DFT results

tetragonal TiNb [I4_1/amd] | MACE-MPA-0 (machine-learned potential) | enthalpy of formation: 0.04 eV atom⁻¹
BaSrZr2O6 [Amm2], -0.5% uniaxial strain along [001] | rigid-ion Morse (force field) (remark: doubtful) | total energy per atom referenced to zero strain: 0.260 meV atom⁻¹ | axial stress under uniaxial loading (tensile positive): -1.148 GPa